Computed values

According to DFT-r2SCAN, a W atom (bonded to 1 O at 2.12 Å and 8 W at 2.57 to 3.19 Å; in the electrode's outer plane) in a stack of monoclinic HfO2(010) sandwiched between W(110) electrodes with 5.6 additional O atoms/nm² (remark: one small model of the interface) has a ground-state net Bader charge on the tungsten atom of 0.10 e. At the r2SCAN on r2SCAN+rVV10 geometries level, a surface W atom (bonded to 10 W, and to 2 C of the adsorbate; 0.1 Å above the adsorbate-free surface's top heavy atom; one of 2 alike) beside intact adsorbed aniline on clean W(110) (coverage 0.88 per nm²) shows a net Bader charge of the tungsten atom in the ground state of 0.32 e and a final-state partial charge on W from Bader analysis, including the charge of the core hole of -0.29 e. According to DFT-r2SCAN, W on Ti's site in amorphous Ti47N33O20 (mean over sites) (remark: a learned potential made the glass) has a Bader charge on the W atom of 1.39 e, an atomic volume of W from Bader analysis of 13.4 Å3, an atomic magnetic moment of W of 0.0 Bohr magnetons and a minimum interatomic distance to W of 2.05 Å. According to DFT-r2SCAN, a W-site vacancy in tungstenite (WS2) (P63/mmc, #194) (2H polytype, at the measured lattice, charge 0, atom: W with 6 S at 2.33 to 2.42 Å, 3.2 Å from the defect) has a net Bader charge on W in the ground state of 1.47 e. At the DFT-r2SCAN level, W on Ta's site in amorphous Ir45Ta55 (mean over sites) (remark: a learned potential made the glass) shows a Bader charge on the W atom of 0.09 e, an atomic volume of W from Bader analysis of 16.1 Å3, an atomic magnetic moment of W of 0.0 Bohr magnetons and a minimum interatomic distance to W of 2.65 Å. At the DFT-r2SCAN level, a single interstitial W atom in a-Hf41Si11N48 (relaxed from the largest voids, mean over sites) (remark: a learned potential made the glass) shows a Bader charge of W at its equilibrium site of 0.50 e, an atomic volume of W at its relaxed site from Bader analysis of 18.2 Å3, a magnetic moment of W at its equilibrium site of 0.0 Bohr magnetons and a first-neighbour distance of the W atom at its local energy minimum of 2.10 Å. At the DFT-r2SCAN level, W on Ta's site in amorphous Ta75Si25 (mean over sites) (remark: a learned potential made the glass) shows a Bader charge on the W atom of -0.55 e, an atomic volume of W from Bader analysis of 18.8 Å3, an atomic magnetic moment of W of 0.0 Bohr magnetons and a minimum interatomic distance to W of 2.46 Å. At the DFT-r2SCAN level, vacancy-mediated migration of W in MoSi2 (I4/mmm, #139) (on Mo's site, paired with a vacancy of Mo) (remark: a structure wasn't relaxed in its final electronic state) shows a Bader charge on W at the saddle point of -0.14 e, a magnetic moment of W at the transition state of 0.19 Bohr magnetons, a relaxation volume at the saddle point of 8.6 Å3 and a closest W-Si contact in the saddle-point configuration of 2.29 Å. At the DFT-r2SCAN level, a vacancy of W next to a vacancy of W in 2H-WSe2 (P63/mmc) (2H polytype, at the measured lattice, charge 0, atom: W with 6 Se at 2.47 to 2.55 Å, 3.2 Å from the defect) shows a net Bader charge on W in the ground state of 1.15 e and a Bader charge difference Δq of W (defective minus pristine crystal) of 0.07 e.